Calculations on an O atom (bonded to 2 Ga and 1 Zn; 2.73 Å from the defect) at an O vacancy holding one H (charge -1; as H on metal; the missing O was bonded to 2 Ga and 1 Zn; nearest metals Ga at 1.8 Å, Ga at 1.9 Å, Ga at 3.1 Å, Ga at 3.1 Å and Zn at 3.3 Å) in amorphous Ga-Zn oxide (Ga:Zn = 2:1) with r²SCAN (remark: such values missed their lab check; a learned potential made the glass; metals trap two of the electrons) yield a quadrupole coupling C_Q of ¹⁷O of 4.48 MHz and a field-gradient asymmetry η of 0.20.